DFT results

TlCuHg₂Te₄ (I4̄2m)
functional: DFT-r2SCAN
volume: 33.4 Å³/atom